Simulation summary

[SCAN] In2AsN (space group P-4m2) (remark: doubtful: it includes the strain energy of another functional's geometry): energy of mixing from InAs and InN in the F-43m structure = 213.0 meV/atom